DFT results

DFT-LDA predicts that MoSi2-type OsAl2 has an average volume per atom of 13.5 A^3/atom.